First-principles data

When HMnO2 in No. 31 is calculated with LDA (remark: not the ground state), the magnetization M is 0.98 μB per atom.